Computed values

CaAl2Si2-type As<sub>2</sub>BaMg<sub>2</sub> by PBEsol => mass per unit volume 4.221 g/cc, average nearest-neighbour interatomic distance 2.823 Å, lattice constant a 4.464 Å, lattice constant c 7.654 Å, mean bond length between the As site and its 4 nearest neighbours 2.704 Å
hcp Hf by PBEsol => mass per unit volume 13.77 g/cc, average nearest-neighbour interatomic distance 3.092 Å, lattice constant a 3.154 Å, lattice constant c 4.998 Å, mean bond length between the Hf site and its 12 nearest neighbours 3.123 Å [measured: density 13.1 g/cm³ (α, 300 K), a = 3.197, c = 5.057 Å (alpha, close-packed hexagonal)]
rock-salt LiCl (space group Fm-3m), +2.4% biaxial strain in the (001) plane by PBEsol => mass per unit volume 2.103 g/cc, average nearest-neighbour interatomic distance 2.493 Å, shortest center-to-vertex distance in the Li coordination polyhedron 2.493 Å, maximum first-shell bond length around lithium 2.591 Å, strain perpendicular to the (001) plane -1.466 % [measured: unstrained LiCl (Fm-3m): density 2.07 g/cm³ (theoretical density)]
Al<sub>2</sub>NiRh (space group P4/mmm, tetragonal) by PBEsol => mass per unit volume 7.169 g/cc, average nearest-neighbour interatomic distance 2.514 Å, lattice constant a 2.931 Å, lattice constant c 5.813 Å, mean bond length between the Rh site and its 14 nearest neighbours 2.720 Å